Computed values

Calculations on an O atom (bonded to 3 In; 3.64 Å from the defect) at an O vacancy (charge +2; the missing O was bonded to 2 In and 2 Zn; nearest metals Zn at 2.2 Å, In at 2.5 Å, Zn at 2.6 Å, In at 2.7 Å and Zn at 3.6 Å) in In-Ga-Zn oxide (amorphous, 3:1:1 metal atomic ratio) with HSE06 on r2SCAN geometries (remark: such values missed their lab check; a learned potential made the glass) yield a ¹⁷O NMR quadrupolar coupling parameter C_Q of 6.43 MHz. With LAK on r2SCAN geometries, we obtain for an O atom (bonded to 1 In and 2 Ga; 3.72 Å from the defect) at interstitial H (charge +1; as a hydroxyl; nearest metals Ga at 2.3 Å, Ga at 2.4 Å, In at 2.8 Å, Ga at 3.0 Å and Ga at 3.0 Å) in amorphous In-Ga oxide (In:Ga = 1:2) (remark: such values missed their lab check; a learned potential made the glass) a ¹⁷O NMR quadrupolar coupling parameter C_Q of 4.36 MHz. Calculations on an O atom (bonded to 1 Ga and 2 Zn at 1.80 to 1.98 Å) in amorphous ternary oxide containing gallium and zinc in a mole ratio of 1 to 5 (pristine structure from quench run 3) with HSE06 on r2SCAN geometries (remark: such values missed their lab check; a learned potential made the glass) yield a ¹⁷O NMR quadrupolar coupling parameter C_Q of 5.04 MHz. Calculations on an O atom (bonded to 1 In and 3 Zn; 3.53 Å from the defect) at an O vacancy holding one H (charge -1; as H on metal; the missing O was bonded to 1 In and 2 Zn; nearest metals Zn at 1.6 Å, Zn at 1.8 Å, In at 1.8 Å, In at 2.8 Å and Zn at 2.8 Å) in amorphous In-Ga-Zn oxide (In:Ga:Zn = 1:1:4) with HSE06 on r2SCAN geometries (remark: such values missed their lab check; a learned potential made the glass; metals trap two of the electrons, and in HSE06 such forms are almost never as stable as charge +1; the sign means little, as η is near 1) yield a ¹⁷O NMR quadrupolar coupling parameter C_Q of -2.38 MHz.